First-principles data

formula; symmetry; theory; result
TaRu3; Pm-3m, #221; r2SCAN; "λe-ph 0.760; electron mean free path at room temperature 5.013 nm"
LiBeP; F-43m; PET-OMAD-S (machine-learned potential); E_form -0.51 eV/atom